[HSE] HfV₆O₁₇ (#5): volume per atom = 16.2 Å³/atom